Computed values

Crystal; Case; Functional; Effective coordination number around V; Mean bond length at V sites [Å]; Effective coordination number around Hf; Mean bond length at Hf sites [Å]; Effective coordination number around O; Mean bond length at O sites [Å]
tetragonal P42/nmc HfO2 co-doped with V on 6.25% of cation sites and N on 3.12% of anion sites; σ = 0, single SQS configuration, Hf30V2O62N2; r2SCAN+rVV10; 4.0; 1.783; 6.5; 2.126; 3.1; 2.103